Simulation summary

r²SCAN run on MgZrIn intermetallic (Amm2, No. 38) finished: ρλ product along the least favorable axis = 35.3 ×10⁻¹⁶ Ω m²
r²SCAN run on Mg3AuZn intermetallic (Imma, No. 74) finished: ρλ product along the least favorable axis = 21.6 ×10⁻¹⁶ Ω m²